Calculated properties

According to r2SCAN, nickel substituting for cobalt (next to 7 Si and 1 V) in VCo2Si3 in R3m, #160 (1 in 8) has a density of states within about 0.4 eV of the Fermi energy of 0.360 states/eV per atom.